DFT results

| Formula | Space group | Case | Functional | Remark | ΔQ (-2/-3) [amu^½ Å] | Maximum atomic displacement between charge states -2 and -3 [angstrom] |
|---|---|---|---|---|---|---|
| monoclinic HfO2 | P21/c | Nb on Hf's site next to a vacancy of O, on the O site with 3 Hf neighbours at a mean 2.08 Å, net spin 1 μB at charge -2 and 2 μB at charge -3, in a metastable form at charge -2 | hybrid DFT (HSE06) | the spin is unsure | 3.13 | 0.19 |